DFT results

Formula; Symmetry; System; Functional; Remark; Result
arsenic-substituted Al0.75Sc0.25N in the wurtzite structure at an anion-site concentration of 2.08%; -; zero pressure, one Al36Sc12N47As SQS, single-domain state; DFT (r2SCAN); not checked against measurements; "e33 piezoelectric coefficient 2.09 C/m2; e31 piezoelectric coefficient -0.65 C/m2; e15 piezoelectric coefficient -0.24 C/m2; e31,eff of a substrate-clamped thin film -1.65 C/m2"
amorphous In-Ga-Zn oxide (In:Ga:Zn = 2:1:2); -; "Zn atom (bonded to 4 O; 3.73 Å from the defect) at interstitial H (charge +1; as a hydroxyl; nearest metals Zn at 2.4 Å, Zn at 2.5 Å, In at 2.8 Å, Ga at 3.0 Å and In at 3.1 Å)"; DFT (r2SCAN); "not checked against measurements; a learned potential made the glass; without the cell's charged background, about 0.2 eV higher per unit of positive charge; with the core hole its sign may differ"; "initial-state Zn 1s core-level binding energy shift relative to the Zn average in the defect-free film 0.32 eV; change in the atom's initial-state Zn 1s binding energy on introducing the defect 0.04 eV"
HfO2 with the monoclinic P21/c structure and dual cation substitution by Y (6.25%) and Ta (6.25%); -; epitaxially strained to the (001) plane of the polar phase at +2% biaxial strain, in its own lowest-energy orientation, single Hf28Y2Ta2O64 SQS; DFT (r2SCAN); not checked against measurements; "shortest lattice parameter of the pseudocubic cell 5.137 angstrom; intermediate edge length of the pseudocubic cell 5.143 angstrom; max(apc, bpc, cpc) 5.360 angstrom"
interstitial oxygen in amorphous indium gallium oxide (In:Ga = 3:1); -; site that at defect charge 0 hosts a peroxo group, with two O–In bonds of 2.12 and 2.24 Å from one O and two of 2.20 and 2.28 Å from the other; DFT (r2SCAN); "a learned potential made the glass; not checked against measurements, and a related check on crystals missed; a single hole may be bound too weakly; one site in one model"; correlation energy U -0.34 eV
electrochemical reduction of [AuCl(OH)(H2O)2]⁺(aq) by 2 e⁻ to give [AuCl(OH)]⁻(aq) with loss of 2 H2O; -; -; ωB97M-V/SMD//B3LYP-D4 with no outer waters and a literature proton hydration energy; "this method missed its lab check; the method's mean absolute error on like measurements is 0.49 V"; standard potential E° vs. SHE 1.53 V
missing N atom near the interface of a Si3N4 film on Si(111); -; at a depth of 2.9 Å in amorphous Si3N4 from interface 2, 3-fold coordinated by Si; hybrid DFT (HSE06); one site in one model; "M_tot (spin) for charge state -1 0.00 μB; shortest Si-Si distance across the vacancy in charge state -1 2.30 angstrom"
gaseous cyclo[C(CHCH3)CHCHCHCH]; -; partial pressure 10 Pa in 100 Pa of N2; unimolecular rate theory on ωB97M-V//PBE0-D3(BJ); "this method missed its lab check on main-group rates; faster routes may be missing"; "log10 of the upper-bound overall first-order rate of one-step unimolecular decomposition in s⁻¹ at 100 °C -29.6; log10 of the upper-bound overall first-order rate of one-step unimolecular decomposition in s⁻¹ at 200 °C -19.8; log10 of the upper-bound overall first-order rate of one-step unimolecular decomposition in s⁻¹ at 300 °C -13.4; log10 of the upper-bound overall first-order rate of one-step unimolecular decomposition in s⁻¹ at 400 °C -8.9; lower bound on decomposition temperature T_dec, defined by a total one-step unimolecular rate of 0.01 s⁻¹ 645 °C"
HfZrO4; Pc; Al on Hf's site next to a vacancy of O, polar orthorhombic phase, Hf and Zr in alternate (001) planes, charge +2, spin 1/2, on the O site with 2 Hf and 2 Zr at a mean 2.19 Å, about C1 symmetry, nucleus: Hf with 7 O at 2.04 to 2.50 Å, 2.5 Å from the atom with the most spin; PBEsol on HSE06 geometries; the isotropic part lacks core polarization; "Hf-177 isotropic HFCC -7.60 MHz; ¹⁷⁷Hf anisotropic hyperfine parameter b (A∥ = a + 2b) 0.34 MHz"
amorphous In-Ga-Zn oxide (In:Ga:Zn = 3:2:1); -; "O atom (neighbours In at 2.04 Å (which has 5 O), In at 2.07 Å (4 O), In at 2.25 Å (4 O); 3.54 Å from the defect) at an O vacancy (charge 0; the missing O was bonded to 2 In and 1 Ga; nearest metals In at 1.8 Å, In at 2.3 Å, Ga at 2.6 Å, Ga at 3.0 Å and Ga at 3.3 Å)"; HSE06 ΔSCF on r2SCAN geometries; "not checked against measurements; a learned potential made the glass; it may ionize in a larger cell"; O 1s binding energy relative to the average for oxygen in the defect-free film -0.55 eV
reaction Mo(N(CH3)2)3N* + H* → Mo(N(CH3)2)2N* + HN(CH3)2* on Mo/N-terminated β-Mo2N(001); -; -; rev-vdW-DF2; -; "stretched Mo-N bond length in the TS geometry (bond breaking) 2.35 angstrom; length of the forming N-H bond in the transition state 1.38 angstrom; magnitude of the TS imaginary frequency with the slab atoms held fixed 1104 1/cm; net QTAIM charge on the adsorbate in the transition state -0.77 e; change in forward activation energy on including zero-point energy 0.05 eV"
an isolated pair of neutral Li and Y atoms; -; lowest electronic state found, classical scattering by the repulsive part of the potential, by centre-of-mass energy; scalar-relativistic Hartree-Fock; not checked against measurements; "diffusion cross section at 100 eV 2.14 Å²; diffusion cross section at 300 eV 1.05 Å²; diffusion cross section at 1000 eV 0.431 Å²; diffusion cross section at 3000 eV 0.156 Å²"
gas-phase dissociative ionization e⁻ + SnMe3(OPh) → SnMe2(OPh)⁺ (rearranged) + CH3 + 2 e⁻; -; -; B2GP-PLYP-D3(BJ)//ωB97X-D3(BJ); not checked against measurements; 0 K thermochemical limit for the reaction 9.39 eV
monoclinic hafnium dioxide; No. 14; lutetium incorporated on the hafnium sublattice (Lu(Hf)), overall spin moment 1 μB when the defect charge is 0, 0 μB when it is -1; hybrid DFT (HSE06); "the same atoms are lower as another defect; the host itself traps this carrier about as well"; "trap level Et − Ev (0/1-) 0.51 eV; trap depth Ec − Et (0/1-) 5.21 eV"
tetragonal-phase (P4mm) KNbO3(001) with SrO-terminated SrRuO3(001) top and bottom contacts shorted together; -; abrupt interfaces, cubic-phase perovskite SrRuO3 strained to match a single-domain, NbO2-terminated film of 17 cation planes; LDA on r2SCAN+rVV10 geometries; "the same calculation in r2SCAN+rVV10 missed its lab check; carriers spilled into the film in r2SCAN+rVV10, so barriers and fields reflect a pinned band edge, not the interface; includes any change in the interface's bonding"; change in the interfacial barrier EC − EF on ferroelectric switching (P away from minus toward the electrode) 0.52 eV
step from cyclo[C(CHC)CHCHCHCHCH]* and O* (initial state) to cyclo[C(CHC)CHCCHCHCH]* and OH* (final state) on the Ru(0001) facet; -; -; optB88-vdW//rev-vdW-DF2; the same calculation in rev-vdW-DF2 missed its lab check; barrier height from the separately adsorbed reactants 1.85 eV
RuAl (ruthenium monoaluminide); No. 221; (2 2 -1) free surface, unreconstructed, vicinal to (110), most stable step-edge termination (PBEsol, mid-range chemical potentials), lowest-coordinated atom 7-fold Al, excess of 0.5 Al atoms per period relative to bulk plus terraces; r2SCAN+rVV10 on rescaled PBEsol geometries; not checked against measurements; E_vac − EF 4.70 eV
Ti_Mo with an adjacent Se vacancy in freestanding single-layer 2H-MoSe2; -; -; dielectric-dependent range-separated hybrid r2SCAN; such values missed their lab check; "trap level Et − Ev (1-/2-) 1.94 eV; trap depth Ec − Et (1-/2-) 0.49 eV; (-1/-2) transition level referenced to vacuum -4.04 eV"
SiH(NMe2)3 adsorbed on a free monolayer of MoS2; -; non-dissociative adsorption, θ = 0.72 nm⁻²; rev-vdW-DF2//r2SCAN+rVV10; not checked against measurements; adsorption energy, defined as E(adsorbate/surface) − E(surface) − E(free adsorbate) -0.59 eV
chlorine-passivated Si(100)-2×1 surface with one chlorine atom on each dimer atom; -; etch step (*Si)2(*SiCl)SiCl + MeOH(g) → (*Si)2(*SiCl)Si(OCH3) + HCl(g) (MeOH replacing Cl), simulation cell of 1.18 nm²; HSE06-D3(BJ)//r2SCAN+rVV10; r2SCAN+rVV10 missed its lab check on barriers; "activation energy Ea with respect to the adsorbed reactant state 0.64 eV; ΔE‡ measured from the separated reactants 0.46 eV; reverse barrier from the adsorbed products 0.32 eV; overall activation energy (maximum energy rise from any state to any later state, desorption included) 0.64 eV"
clean Si(001)-(2×1) with a top layer of Ge; -; reaction Sn (adatom) + Ge (top layer) → Sn (top layer) + Ge (adatom) (incorporation of an adatom), A = 2.36 nm² per surface cell; r2SCAN+rVV10; not checked against measurements; reaction energy for incorporation (negative = exothermic) 0.20 eV
cleavage of bromine from surface-bound SiH2Br2, with SiH2Br and Br both staying adsorbed, on tetragonal MoSi2(112) terminated by silicon; -; -; harmonic transition-state theory on RPBE//rev-vdW-DF2; the reactant is unbound in this method, so this means little; "log10 of the forward rate coefficient in s⁻¹ at 200 °C 9.2; log10 of the forward rate coefficient in s⁻¹ at 300 °C 9.7; log10 of the forward rate coefficient in s⁻¹ at 400 °C 10.1"
borophosphosilicate glass with three B and two P to 14 Si (modelled as Si28B6P4O75); -; one HCl molecule, at one cell's bottleneck, in a ring of 5 Si, 1 B, 1 P and 7 O atoms, centred 2.17 Å from the nearest atom of the undisturbed glass, closest contact H to O 1.82 Å, at the transition state; r2SCAN+rVV10; "the glass is a bond-switching model; for the intact gas, which may also react with the glass"; "net charge of the molecule from Bader analysis 0.01 e; molecular bond distance d_mol 1.331 angstrom; max. glass-atom displacement 0.81 angstrom; glass-network distortion energy ΔE_dist 0.80 eV"
HCOOH(ads) → HCOO(ads) + H(ads) on Rh(111) at a CO precoverage of 9.9 nm⁻²; -; in-plane cell area 1.01 nm²; r2SCAN+rVV10//rev-vdW-DF2; "the same calculation in rev-vdW-DF2 missed its lab check on clean surfaces' barriers; the barrier may be too high, as the path starts above the reactants' lowest state; the slab's lower magnetic state isn't used; the clean surface's value is doubtful"; transition-state destabilisation relative to the clean surface, both energies referenced to the gas (positive = less stable) 0.37 eV
InSb (indium(III) antimonide); No. 216; shear displacement of 1/6[11-2] across the (111) slip plane, glide set, ε∥ = +2% (biaxial, in the slip plane, tension positive); LDA on r2SCAN geometries; not checked against measurements; "γus (normal relaxation only) 874 mJ/m²; generalised stacking fault energy at complete slip, with relaxation restricted to the normal direction 43.0 mJ/m²"